Crystal & Symmetry & experiment & Theory & ΔE$_f$ [eV/atom] \\
\hline
monoclinic Be2 Cs2 O12 S3 & Cm, no. 8 & - & r2SCAN meta-GGA & -1.96 \\
Ba2TaMoO6 & P63/mmc & - & r2SCAN meta-GGA & -2.97 \\
Zn2Ni7O10 & C2/m & - & r2SCAN+U & -1.22 \\
monoclinic Cl6 Ti2 V1 & C2/m, no. 12 & - & r2SCAN+U+rVV10 & -1.79 \\
cubic Co1 Ni3 O4 & Pm$\bar{3}$m, no. 221 & - & r2SCAN+U+rVV10 & -1.22 \\
Cs2Li2Ge & P-3m1 & - & r2SCAN meta-GGA & -0.15 \\
Ca5CdSn3 & R-3m & - & r2SCAN meta-GGA & -0.63 \\
orthorhombic Ag1 Al1 Mg2 S4 & Pmn2$_1$, no. 31 & - & r2SCAN meta-GGA & -1.29 \\
tetragonal Sb1 Sm1 Y1 & I4/mmm, no. 139 & - & r2SCAN meta-GGA & -0.97 \\
Mg2CdZnS4 & Pm & - & HSEsol & -1.21 \\
tetragonal Ca1 Ge2 Ni2 & I4/mmm, no. 139 & - & DFT (PBEsol) & -0.59 \\
Li9Cr2N7 & C2 & - & r2SCAN meta-GGA & -0.66 \\
orthorhombic F2 H1 P1 & P2$_1$2$_1$2$_1$, no. 19 & - & r2SCAN+D4 & -1.56 \\
orthorhombic Rb2 S3 & Cmc2$_1$, no. 36 & - & r2SCAN+rVV10 & -0.98 \\
tetragonal Bi2 N2 U3 & I4/mmm, no. 139 & - & DFT (PBE) & -0.75 \\
VO2 & Pbcn & V2O4 (P21/c): formation enthalpy -344 kcal/mol (298 K) & r2SCAN meta-GGA & -2.63 \\